When Mo-site Cl at the symmetric tilt grain boundary with (103) boundary plane and [010] tilt axis in C11b MoSi2 (1 solute atom per 0.99 nm²) is calculated with RPBE (remark: not checked against measurements), the ΔW_sep per solute atom (Rice-Wang), as-cleaved solute site, negative for embrittlement is -5.59 eV.

When an O atom (bonded to 1 In, 1 Ga and 2 Zn at 1.91 to 2.27 Å) in amorphous InGaZnO4 of low density (5.24 g/cm³) (defect-free, quenched sample 6) is calculated with LAK on r²SCAN geometries (remark: such values missed their lab check; a learned potential made the glass), the ¹⁷O quadrupolar coupling constant C_Q is -3.61 MHz.

When a C atom (in C4F6; bonded to 2 F and 2 C; one of 2 alike) of reacted octafluorocyclobutane (split into C4F6 (on Ti) and 2 × F (on Ti)) on bare TiN(100) (coverage 0.86 per nm²) is calculated with PBEsol ΔSCF on r²SCAN+rVV10 geometries (remark: not checked against measurements; other products may be lower), the core-level C 1s binding-energy shift (relative to C bonded to 2 F and 2 C in gaseous C4F8, after adding the adsorbate-free surface's work function) is -3.21 eV.

When the gas-phase reaction [Cu(OEt)]2 → 2 Cu(OEt) is calculated with ωB97M-V//PBE0-D3(BJ) (remark: not checked against measurements; unsure, as CCSD(T) disagrees), the dissociation enthalpy (T = 298 K) is 216.7 kJ/mol, the Gibbs free energy change of the reaction at 298 K and 1 bar is 160 kJ/mol, the Gibbs free energy change of the reaction at 500 K and 1 bar is 119 kJ/mol and the Gibbs free energy change of the reaction at 700 K and 1 bar is 80 kJ/mol.

We ran rev-vdW-DF2 on r²SCAN+rVV10 geometries on one Pt atom on free-standing pristine monolayer 1H-WSe2 (remark: not checked against measurements) and found that its energy barrier for passing through the monolayer from the landing site is 2.58 eV.

We ran harmonic transition-state theory on RPBE//rev-vdW-DF2 on CCCHCHCHCHCHO* dissociation to CCCHCHCHCHCO* + H* at the (111) surface of copper and found that its log₁₀ of the forward rate constant kf (s⁻¹) at 200 °C is 3.4, its log₁₀ of the forward rate constant kf (s⁻¹) at 300 °C is 5.3, its log₁₀ of the forward rate constant kf (s⁻¹) at 400 °C is 6.6 and its log10 of the reverse rate constant in s⁻¹ at 300 °C, per site at unit coverages is 3.5.

We ran r²SCAN on rescaled PBEsol geometries on a free-standing 1.26 nm diameter [111] nanowire of CoAl in Pm-3m (54 atoms per repeat, as Al27Co27) (remark: not checked against measurements) and found that its excess energy with respect to bulk at 0 K is 0.583 eV per atom and its energy relative to bulk, normalised to the nominal surface area (T = 0 K) is 2.61 J/m^2.

When a substrate-free ZrO2 film 6 cation layers thick, cut parallel to the (100) plane of the monoclinic P21/c crystal (surface oxygen replaced by chlorine (2 Cl per O), 1 O exchanged per side per 28 Å²) is calculated with r²SCAN+rVV10 (remark: not checked against measurements), the longitudinal surface stress along the 5.23 Å edge of the surface cell (negative if compressive) is -1.34 N/m, the surface stress σs perpendicular to the 5.23 Å cell vector (negative if compressive) is -0.86 N/m and the magnitude of the surface stress fxy (x along the 5.23 Å cell edge) is 0.01 N/m.

We ran binary-encounter-Bethe (BEB) theory on Hartree-Fock orbitals with an ωB97M-V threshold on gaseous Ge(SMe)4 (name: tetrakis(methanethiolato)germane) (remark: not checked against measurements) and found that its 10 eV total electron ionisation (EI) cross-section is 0.391 Å², its 12 eV total electron ionisation (EI) cross-section is 2.15 Å², its 15 eV total electron ionisation (EI) cross-section is 5.73 Å², its 20 eV total electron ionisation (EI) cross-section is 12.4 Å², its 30 eV total electron ionisation (EI) cross-section is 21.5 Å² and its 50 eV total electron ionisation (EI) cross-section is 28.2 Å².

We ran r²SCAN on host O atom near the interface of a-HfO2 on a-In3GaZn2O8 (3.4 Å into the amorphous HfO2 from interface 2, total charge +1, reaction: O-H → H on another O, sought towards the channel's middle) (remark: one path at one site in one model; not checked against measurements) and found that its activation barrier in the forward direction is 0.25 eV.

When the reaction aniline → NHPh* + H* (by N-H scission) on Cu2O(100) with bridging OH at an areal density of 5.6/nm², standing in for copper's native oxide (simulation cell cross-section 1.43 nm²) is calculated with optB88-vdW//r²SCAN+rVV10 (remark: r2SCAN+rVV10 missed its lab check on barriers), the activation barrier relative to the adsorbed state is 0.73 eV and the ETS relative to the separated reactants is -0.17 eV.

When the etch step (*Si)Ge(OH)3 + HF(g) → *SiH + GeF(OH)3(g) (HF breaking the last Ge-Si back bond) on Si(111), with one H on each top Si atom (1.15 nm² cell) is calculated with HSE06-D3(BJ)//r²SCAN+rVV10 with a ωB97M-V cluster correction (remark: not checked against measurements), the reactant adsorption energy (negative if bound) is -0.54 eV, the overall reaction energy (isolated reactants to isolated products) is 0.01 eV, the ΔE (separated reactants → adsorbed products) is -0.28 eV and the desorption energy of the gas-phase product is 0.29 eV.

We ran ωB97M-V//ωB97X-D3(BJ) on the gas-phase EI fragmentation RuCl3(NH2) + e⁻ → [RuCl2(NH2)]⁺ + Cl + 2e⁻ (remark: not checked against measurements) and found that its 0 K thermochemical threshold energy is 11.33 eV.

When a free-standing (110) film of 8 cation layers cut from monoclinic (P21/c) HfO2 (with 1 × (O added as a peroxide) on each face per 38 Å² cell) is calculated with HSE06 on r²SCAN+rVV10 geometries (remark: not checked against measurements), the surface energy (mean of both faces, relative to the crystal and free O2 at 0 K) is 1.7 J/m^2, the relative energy (references: bulk monoclinic P21/c and free O2, 0 K) is 491.9 meV per cation, the adsorption energy per O atom as peroxide, relative to the bare film and O2 (negative if favorable) is 0.366 eV, the absolute electrostatic potential energy difference between the vacuum regions on either side of the slab is 0.00 eV and the ionization energy shift with respect to the bare film (referenced to the bulk band edge, average of both faces) is 0.46 eV.

When gaseous GeH2Et⁺ (singlet, cation of: ethyldihydridogermanium) is calculated with ωB97X-D3(BJ), the zero-point energy is 2.181 eV.

We ran RPBE//rev-vdW-DF2 on the reaction O2* → 2 O* on Ru(0001) precovered with 2.9 C2H5 per nm² (1.02 nm² cell) (remark: the layer rearranges into a higher form than its reference, and a lower one may exist; the search may have missed a lower arrangement of the layer; any barrier to entering the layer is left out; no saddle, as the path falls straight to the products) and found that its E_max(proposed path) − E(gas-phase reactant) is -1.09 eV.

We ran rev-vdW-DF2 on P_ad on free-standing ML 2H-MoTe2 (remark: not checked against measurements) and found that its formation energy when neutral (from black P) is 2.83 eV.

We ran r²SCAN+rVV10 on TiI4 on a distorted clean cubic TaN(100) surface (intact molecule, surface coverage 0.65 nm^-2) (remark: distant slab atoms move, so it may depend on the cell's size; the thin slab distorts; the surface is metastable, as it has a lower form) and found that its shortest bond from adsorbate I to surface Ta is 2.83 angstrom, its shortest bond from adsorbate Ti to surface Ta is 2.81 angstrom, its shortest bond from adsorbate Ti to surface N is 2.02 angstrom and its largest change in I-Ti bond length on adsorption is 0.326 angstrom.

When an O atom (bonded to 1 Ga and 3 Zn; 3.26 Å from the defect) at an O vacancy (charge 0; the missing O was bonded to 1 In, 1 Ga and 2 Zn; nearest metals Ga at 1.7 Å, Zn at 1.9 Å, Zn at 2.0 Å, In at 2.9 Å and Ga at 3.2 Å) in non-crystalline In–Ga–Zn oxide with [In]:[Ga]:[Zn] = 4:2:3 is calculated with HSE06 on r²SCAN geometries (remark: such values missed their lab check; a learned potential made the glass), the ¹⁷O quadrupolar coupling constant C_Q is 2.57 MHz.

We ran ωB97X-D3(BJ) on gaseous BMe(OtBu) (name: (tert-butoxo)(methyl)boron) and found that its net Hirshfeld charge on the B atom is 0.11 e, its methyl ligand charge (Hirshfeld) is -0.06 e, its q_Hirshfeld(OtBu) is -0.05 e, its Hirshfeld spin population on the B atom is 0.70, its Hirshfeld spin population ρs(CH₃) is 0.13 and its spin population on t-BuO (Hirshfeld) is 0.17.

We ran r²SCAN on an O atom (bonded to 2 Ga and 2 Zn; to 2 Ga and 1 Zn without the defect; 2.59 Å from the defect) at an O vacancy holding one H (charge +1; as H on metal; the missing O was bonded to 2 Ga and 1 Zn; nearest metals Zn at 1.9 Å, Ga at 2.1 Å, Ga at 2.2 Å, Ga at 3.2 Å and Zn at 3.2 Å) in amorphous Ga-Zn oxide (Ga:Zn = 1:1) (remark: such values missed their lab check; a learned potential made the glass) and found that its ¹⁷O quadrupolar coupling constant C_Q is 2.29 MHz and its η (EFG) is 0.71.

When N-site S in β-Si3N4 in P6_3/m (N site surrounded by 3 Si atoms averaging 1.73 Å away, m_tot(q = 0) = 1 μB, m_tot(q = -1) = 0 μB) is calculated with DD-r²SCAN (remark: one charge is never the lowest (negative U)), the (0/−1) charge transition level above the VBM is 4.40 eV and the (0/−1) charge transition level below the CBM is 2.55 eV.

When the reactant complex of the gas-phase abstraction Ru(C2H5)Cp(CO)2 + Cl → Ru(C2H4)Cp(CO)2 + HCl (in the doublet electronic state) is calculated with PBE0-D3(BJ)//ωB97X-D3(BJ) (remark: not checked against measurements), the enthalpy minus the summed enthalpies of the isolated reactants, all at 298 K is -90.3 kJ/mol.

When Pb-site Y in PbZrO3 in Pbam (Wyckoff letter h, multiplicity 4, 8-fold coordinated by O, mean bond length 2.73 Å) is calculated with r²SCAN, the shortest Y–O bond length, q = +1 is 2.34 angstrom, the yttrium displacement from the lattice site in the +1 charge state is 0.13 angstrom, the shortest Y–O bond length, q = -1 is 2.25 angstrom and the yttrium displacement from the lattice site in the -1 charge state is 0.13 angstrom.